compound & system & theory & remark & result \\
\hline
breakup of surface-bound HCOOH into adsorbed HCO and OH fragments on the (0001) face of ruthenium already carrying 4.9 C2H5 per square nanometer & 1.02 nm² cell & harmonic transition-state theory on r²SCAN+rVV10//rev-vdW-DF2 & the same calculation in rev-vdW-DF2 missed its lab check on clean surfaces' barriers; the layer has a lower arrangement that the search missed; the search may have missed a lower arrangement of the layer & log₁₀ of the forward rate constant kf (s⁻¹) at 200 °C 9.6; log₁₀ of the forward rate constant kf (s⁻¹) at 300 °C 10.0; log₁₀ of the forward rate constant kf (s⁻¹) at 400 °C 10.3; log10 of the reverse rate constant in s⁻¹ at 300 °C, per site at unit coverages 6.4 \\
CH3CH2OH* dissociating to CH2CH2OH* + H* on Rh(111) at 2.5 Me-amd/nm² & 1.57 nm² cell, Me-amd: N,N'-dimethylacetamidinate & harmonic transition-state theory on r²SCAN+rVV10//rev-vdW-DF2 & the same calculation in rev-vdW-DF2 missed its lab check on clean surfaces' barriers; the slab's lower magnetic state isn't used & log₁₀ of the forward rate constant kf (s⁻¹) at 200 °C 5.2; log₁₀ of the forward rate constant kf (s⁻¹) at 300 °C 6.4; log₁₀ of the forward rate constant kf (s⁻¹) at 400 °C 7.3; log10 of the reverse rate constant in s⁻¹ at 300 °C, per site at unit coverages 6.9 \\
reaction CCHCH2CHCCH2CH2CO* + O* → CCHCH2CHCCHCH2CO* + OH* on the Pt(111) surface & - & harmonic transition-state theory on r²SCAN+rVV10//rev-vdW-DF2 & the same calculation in rev-vdW-DF2 missed its lab check on barriers & log₁₀(k1/s⁻¹), forward step, per site with θ = 1 for each adsorbed reactant, T = 200 °C -2.4; log₁₀(k1/s⁻¹), forward step, per site with θ = 1 for each adsorbed reactant, T = 300 °C 0.4; log₁₀(k1/s⁻¹), forward step, per site with θ = 1 for each adsorbed reactant, T = 400 °C 2.3; log10 of the reverse rate constant in s⁻¹ at 300 °C, per site at unit coverages 0.1 \\
the reaction Al(C2H5)F2* → AlF2* + C2H5* on Al/Ru-terminated RuAl(110) & - & harmonic transition-state theory on rev-vdW-DF2 & this method missed its lab check on barriers & log₁₀ of the forward rate constant kf (s⁻¹) at 200 °C 12.4; log₁₀ of the forward rate constant kf (s⁻¹) at 300 °C 12.5; log₁₀ of the forward rate constant kf (s⁻¹) at 400 °C 12.5; log10 of the reverse rate constant in s⁻¹ at 300 °C, per site at unit coverages 10.1; log10 of the reaction probability per incident gas molecule at 300 °C 0.0 \\
the reaction CpH* → (Cp)* + H* on Al/Cu-terminated θ-CuAl2(101) & - & harmonic transition-state theory on RPBE//rev-vdW-DF2 & the reactant is unbound in this method, so this means little & log₁₀ of the forward rate constant kf (s⁻¹) at 200 °C 12.2; log₁₀ of the forward rate constant kf (s⁻¹) at 300 °C 12.6; log₁₀ of the forward rate constant kf (s⁻¹) at 400 °C 13.0 \\
surface reaction Al(C2H5)3* + ZrF4* → Al(C2H5)3F* + ZrF3* on Al-terminated D0_23-ZrAl3(110) & - & harmonic transition-state theory on rev-vdW-DF2 & this method missed its lab check on barriers; the barrier may be too low, as DFT didn't follow the whole path & log₁₀(k1/s⁻¹), forward step, per site with θ = 1 for each adsorbed reactant, T = 200 °C -2.0; log₁₀(k1/s⁻¹), forward step, per site with θ = 1 for each adsorbed reactant, T = 300 °C 0.9; log₁₀(k1/s⁻¹), forward step, per site with θ = 1 for each adsorbed reactant, T = 400 °C 3.0; log10 of the reverse rate constant in s⁻¹ at 300 °C, per site at unit coverages 5.8 \\
decomposition of surface-bound Ir(CH2CHCH2)(CO)3 to surface-bound Ir(CH2CCH2)(CO)3 and H on Ir(111) with 3.1 coadsorbed CH2CHCH2 per nm² & 1.61 nm² cell & harmonic transition-state theory on r²SCAN+rVV10//rev-vdW-DF2 & the same calculation in rev-vdW-DF2 missed its lab check on clean surfaces' barriers; a bond is so stretched that an adsorbate may be little more than its pieces; a ligand is bound by another atom than usual; the barrier may be far too high, as the path may not begin at the reactant's lowest pose; may be too fast, as any rise to the separated fragments isn't counted & log₁₀ of the forward rate constant kf (s⁻¹) at 200 °C 10.7; log₁₀ of the forward rate constant kf (s⁻¹) at 300 °C 11.1; log₁₀ of the forward rate constant kf (s⁻¹) at 400 °C 11.5 \\
the reaction SiHCl3* → SiHCl2* + Cl* on Si-terminated Mo3Si(110) precovered with 7.4 Br per nm² & 1.35 nm² cell & harmonic transition-state theory on rev-vdW-DF2 & this method missed its lab check on clean surfaces' barriers; the barrier may be too high, as the path starts above the reactants' lowest state; the layer rearranges into a higher form than its reference, and a lower one may exist; a lower path may have been missed & log₁₀ of the forward rate constant kf (s⁻¹) at 200 °C -12.2; log₁₀ of the forward rate constant kf (s⁻¹) at 300 °C -8.1; log₁₀ of the forward rate constant kf (s⁻¹) at 400 °C -5.2; log10(sr) at 300 °C, with sr the reactive sticking coefficient without blocking by the layer -21.7 \\
the reaction SiH4* → SiH3* + H* on Ni/Si-terminated NiSi(111) precovered with 6.9 Cl per nm² & 1.16 nm² cell & harmonic transition-state theory on rev-vdW-DF2 & this method missed its lab check on clean surfaces' barriers & log₁₀ of the forward rate constant kf (s⁻¹) at 200 °C 9.0; log₁₀ of the forward rate constant kf (s⁻¹) at 300 °C 9.6; log₁₀ of the forward rate constant kf (s⁻¹) at 400 °C 10.1 \\
*MoBr4 → *MoBr3 + *Br on Mo(110) predosed with oxygen to 10.7 atoms nm⁻² & 1.12 nm² cell & harmonic transition-state theory on RPBE//rev-vdW-DF2 & a bond is so stretched that an adsorbate may be little more than its pieces; the layer rearranges into a higher form than its reference, and a lower one may exist; it may split as it lands; the layer has a lower arrangement that the search missed; may be too fast, as any rise to the separated fragments isn't counted & log₁₀ of the forward rate constant kf (s⁻¹) at 200 °C 12.2; log₁₀ of the forward rate constant kf (s⁻¹) at 300 °C 12.3; log₁₀ of the forward rate constant kf (s⁻¹) at 400 °C 12.3 \\
the reaction N(CH3)3* → CH3N(CH2)CH3* + H* on Al/Cu-terminated η2-CuAl(001) (axes b < c < a) & - & harmonic transition-state theory on rev-vdW-DF2 & this method missed its lab check on barriers & log₁₀ of the forward rate constant kf (s⁻¹) at 200 °C -1.7; log₁₀ of the forward rate constant kf (s⁻¹) at 300 °C 0.8; log₁₀ of the forward rate constant kf (s⁻¹) at 400 °C 2.5; log10 of the reverse rate constant in s⁻¹ at 300 °C, per site at unit coverages -0.3; log10 of the reaction probability per incident gas molecule at 300 °C -6.0 \\
the reaction Al(CH3CH(CH2)CH3)2Cl* → Al(CH3CH(CH2)CH3)2* + Cl* on Al-terminated Ni2Al3(10-11) & - & harmonic transition-state theory on RPBE//rev-vdW-DF2 & - & log₁₀ of the forward rate constant kf (s⁻¹) at 200 °C 10.6; log₁₀ of the forward rate constant kf (s⁻¹) at 300 °C 11.0; log₁₀ of the forward rate constant kf (s⁻¹) at 400 °C 11.2; log10 of the reverse rate constant in s⁻¹ at 300 °C, per site at unit coverages 8.0; log10 of the reaction probability per incident gas molecule at 300 °C -3.3 \\